DFT results

Sn4Te3Se (P2/c) by r2SCAN+rVV10 → calculated bandgap 0.00 eV
Co5Pt7 (Cm) by DFT (r2SCAN) → ρ<sub>calc</sub> 16.70 g/cm^3, decomposition energy (negative if stable) 45 meV atom⁻¹, E<sub>coh</sub> per atom 5.38 eV per atom, density of states at the Fermi level 0.61 per eV per atom